* triclinic C22H10Cl4N2 [P-1]: sX-LDA computed band-gap energy 1.68 eV
* tetragonal Co5 Fe1 Zn2 [I4/mmm]: DFT-PBEsol E_f 0.00 eV per atom